Ga2AlAs2Bi (P3m1) (on the lattice of Ga2AlAs2Sb) was studied in GGA-PBEsol, where its K_0 equals 66 GPa.

Within MACE-MPA-0 (machine-learned potential), BaCaSbH (P63mc) is found to have a K_0 of 28 GPa.